Simulation summary

## PbHfO3 (space group P4mm)
DFT-PBE results
crystallographic density Dx: 9.838 g/cc
mean nearest-neighbour (NN) spacing: 2.159 Å
a-axis length: 4.158 Å
lattice parameter c: 4.234 Å
minimum distance from Pb to any other atom: 2.599 Å

## antiperovskite Ca3PbO, -1% uniaxial deformation along [110]
DFT-r2SCAN results
strain energy Es: 0.970 meV/atom
uniaxial stress (tension positive): -1.235 GPa